Calculated properties

## IrPdSi2 (P21/m), (010) surface, 8.8 Å film
r2SCAN results
γ_surf: 1.97 J m⁻²

## LaPdGeP (P4/nmm), (100) surface, 10.4 Å film
HSE06 results
remark: doubtful: it includes the strain energy of another functional's geometry
γ_surf: 1.19 J m⁻²

## (010)-oriented Fe1 Mn5 surface (No. 65), 10.6 Å thick
MEAM (force field) results
γ_surf: 1.55 J m⁻²

## (10-10)-oriented Bi2 Co1 In6 surface (No. 189), 20.7 Å thick
LDA results
remark: doubtful: it includes the strain energy of another functional's geometry
γ_surf: 0.40 J m⁻²

## Sr2Pd2In3 (C2/m), (001) surface, 7.0 Å film
PBEsol results
γ_surf: 0.99 J m⁻²

## (110)-oriented Sn4 Sr1 surface (No. 63), 9.1 Å thick
HSE06 results
remark: doubtful: it includes the strain energy of another functional's geometry
γ_surf: 0.46 J m⁻²

## (010)-oriented Al2 Ru3 Ti1 surface (No. 65), 12.7 Å thick
r2SCAN results
γ_surf: 2.34 J m⁻²

## (001)-oriented C3 Nb2 V2 surface (No. 12), 5.0 Å thick
HSE06 results
remark: doubtful: it includes the strain energy of another functional's geometry
γ_surf: 2.44 J m⁻²

## (100)-oriented Cu1 Ni3 surface (No. 44), 7.4 Å thick
PBEsol results
γ_surf: 2.51 J m⁻²

## Nb3B2 (P4/mbm), (101) surface, 8.7 Å film
HISS results
remark: doubtful: it includes the strain energy of another functional's geometry
γ_surf: 3.82 J m⁻²

## (010)-oriented ordered Ge0.5Si0.5O2 surface (No. 65), 12.3 Å thick
rigid-ion Morse (force field) results
γ_surf: 1.85 J m⁻²

## (100)-oriented Al1 Rh3 surface (No. 139), 5.7 Å thick
PET-MAD-S 1.6 (machine-learned potential) results
γ_surf: 2.37 J m⁻²

## Y6RuSb2 (P-62m), (10-10) surface, 21.1 Å film
r2SCAN results
γ_surf: 0.84 J m⁻²

## (110)-oriented δ-LiAlO2 surface, 9.6 Å thick
MACE-MPA-0 (machine-learned potential) results
γ_surf: 1.75 J m⁻²

## (10-10)-oriented Au3 In1 Sc2 surface (No. 164), 12.3 Å thick
PBEsol results
γ_surf: 1.28 J m⁻²

## CaAuZn3 (I4mm), (100) surface, 4.1 Å film
HSE03 results
remark: doubtful: it includes the strain energy of another functional's geometry
γ_surf: 0.85 J m⁻²

## (11-20)-oriented Al1 Ba1 Pd1 Sr1 surface (No. 160), 6.6 Å thick
HSE03 results
remark: doubtful: it includes the strain energy of another functional's geometry
γ_surf: 0.54 J m⁻²

## (100)-oriented Ba2 S6 Th1 surface (No. 137), 10.9 Å thick
PET-OMat-S (machine-learned potential) results
γ_surf: 0.39 J m⁻²

## (101)-oriented ordered Ba2.5Ca0.5Mg2 surface (No. 123), 12.6 Å thick
LDA results
remark: doubtful: it includes the strain energy of another functional's geometry
γ_surf: 0.79 J m⁻²

## (110)-oriented Cr1 Nb2 Ru1 surface (No. 123), 4.4 Å thick
r²SCAN+SOC results
γ_surf: 2.44 J m⁻²

## (110)-oriented Rh1 V2 W1 surface (No. 123), 8.6 Å thick
r²SCAN+SOC results
remark: doubtful: it includes the strain energy of another functional's geometry
γ_surf: 2.68 J m⁻²

## (010)-oriented Ag2 Cr2 S6 Si1 surface (No. 12), 15.4 Å thick
PBEsol results
remark: not the ground state
γ_surf: 0.73 J m⁻²

## (001)-oriented Co2 Rh1 surface (No. 129), 10.4 Å thick
optPBE-vdW results
remark: doubtful: it includes the strain energy of another functional's geometry
γ_surf: 2.22 J m⁻²

## (11-20)-oriented Co2 Cu2 In3 Sb3 surface (No. 156), 6.2 Å thick
LDA results
remark: doubtful: it includes the strain energy of another functional's geometry
γ_surf: 0.93 J m⁻²